formula & system & functional & remark & ΔE$_{rem}$ (minimum over sites found, any ligands supplied by the surface) [eV] \\
\hline
initially bare InP(110), after adsorbing 4.1 I per nm² & removal of one surface atom as PI3(g), 1.47 nm² cell & RPBE//r2SCAN+rVV10 & not checked against measurements; a rebuilt layer, which a real surface needn't reach; an upper bound & 3.63 \\